First-principles data

According to r2SCAN+rVV10, EuSO4 [P21/m] has a net spin moment of 1.17 μ_B/atom.
At the rev-vdW-DF2 level, tetragonal K5Ag2Se2Cl3 [I4/mmm, #139] shows a net spin moment of 0.00 μ_B/atom.
According to DFT (r2SCAN), Zr3Tl [Pm-3m] has a net spin moment of 0.00 μ_B/atom.
According to DFT (r2SCAN), orthorhombic VRu [Pmma, #51] has a net spin moment of 0.00 μ_B/atom.
According to PBE0, rock-salt caesium fluoride has a net spin moment of 0.00 μ_B/atom.
At the r2SCAN+U level, tetragonal Ac2NiMnO6 [P4/mmm, #123] shows a net spin moment of 0.50 μ_B/atom.
At the r2SCAN+rVV10 level, KTaO2 [R-3m] shows a net spin moment of 0.00 μ_B/atom.
According to r2SCAN+rVV10, YbLu2Te4 [Cmmm] (remark: the magnetic order is undecided) has a net spin moment of 0.04 μ_B/atom.
According to DFT (PBE), rhombohedral Li2Eu2Te3 [R-3m, #166] has a net spin moment of 2.00 μ_B/atom.
According to HSEsol, KAgTe2 [P4/mbm] has a net spin moment of 0.00 μ_B/atom.
At the DFT (r2SCAN) level, orthorhombic LuZrTaO6 [Pmn21, #31] shows a net spin moment of 0.00 μ_B/atom.
According to DFT (r2SCAN), ArCsZnCl3 [P21] has a net spin moment of 0.00 μ_B/atom.
At the DFT (r2SCAN) level, orthorhombic K2Li3CuS3 [Imm2, #44] shows a net spin moment of 0.00 μ_B/atom.
According to DFT (r2SCAN), (C4H8O2)(Cl2) [C2/m] has a net spin moment of 0.00 μ_B/atom.
According to DFT (r2SCAN), LiS4 [C2] has a net spin moment of 0.00 μ_B/atom.
At the DFT (PBE) level, orthorhombic TiMn2Pt4Ga [Cmmm, #65] shows a net spin moment of 0.00 μ_B/atom.
According to HSE06+D3, monoclinic Ba2Sn2TeSe3 [Pc, #7] has a net spin moment of 0.00 μ_B/atom.
According to DFT (r2SCAN), tetragonal MnPd5Au2 [P4/mmm, #123] has a net spin moment of 0.00 μ_B/atom.
According to DFT (r2SCAN), trigonal Y3GaI3 [P-31m, #162] has a net spin moment of 0.00 μ_B/atom.
At the r2SCAN+U level, triclinic MnVO4 [P-1, #2] shows a net spin moment of 0.00 μ_B/atom.
At the r2SCAN+rVV10 level, orthorhombic Zr2Cr3Ni [Cmcm, #63] shows a net spin moment of 0.38 μ_B/atom.
At the r2SCAN+rVV10 level, inverse trirutile Cr2TeO6 shows a net spin moment of 0.00 μ_B/atom.
At the hybrid DFT (HSE06) level, rhombohedral BaAl2O(BO3)2 [R32, #155] shows a net spin moment of 0.00 μ_B/atom.
At the DFT (PBE) level, rhombohedral K4ZnBi2 [R-3m, #166] shows a net spin moment of 0.00 μ_B/atom.
At the HSEsol level, orthorhombic Ba2ZnSe3 [Pnma, #62] shows a net spin moment of 0.00 μ_B/atom.
At the r2SCAN+U level, rhombohedral Bi2MgFeO6 [R3, #146] shows a net spin moment of 0.00 μ_B/atom.
At the DFT (PBE) level, orthorhombic Ta7Ni6Os3B2 [Amm2, #38] shows a net spin moment of 0.00 μ_B/atom.
At the r2SCANh level, tetragonal NaAl3P2S2 [P-4m2, #115] shows a net spin moment of 0.00 μ_B/atom.
According to r2SCAN+rVV10, Ni4S3Br2 [R-3m] has a net spin moment of 0.00 μ_B/atom.
According to DFT (r2SCAN), AlPO4 [P-3] has a net spin moment of 0.00 μ_B/atom.
According to r2SCAN+rVV10, orthorhombic Ge4AsTe5 [Imm2, #44] has a net spin moment of 0.00 μ_B/atom.
According to r2SCAN+rVV10, Cs2Co3Se4 [Ibam] has a net spin moment of 0.00 μ_B/atom.